Computed values

| crystal | symmetry | theory | remark | result | measured |
|---|---|---|---|---|---|
| rock-salt AgF | - | PBEsol | without LO-TO splitting | highest optical phonon frequency at Γ 189 cm⁻¹ | zone-centre TO phonon 176 cm⁻¹ (low temperature) |
| Ge4S3Se5 | C2 | r2SCAN | - | electron effective mass 1.16 m0 | - |